- wurtzite CoO(0001) with 5.7 bridging OH per nm² (a model of cobalt's native oxide), reaction C6H11O* + H2 → C6H12O + H* at a full inhibitor layer of 3-hexyne (bound by hexyne + H* → C6H11*; 2.8 per nm²), 1.40 nm² cell: rev-vdW-DF2//r²SCAN+rVV10 (remark: r2SCAN+rVV10 missed its lab check on layers' densities and losses; this method nearly closes the oxide's gap) activation energy E_a referenced to the adsorbed state 0.98 eV, apparent barrier (transition state vs. separated reactants) 0.92 eV, reaction energy to the adsorbed products, relative to the separated reactants 0.86 eV, E(separated products) − E(separated reactants) 1.50 eV, energy of the separated products relative to the separated reactants, with surface annealing 1.08 eV, byproduct desorption energy, E_des 0.64 eV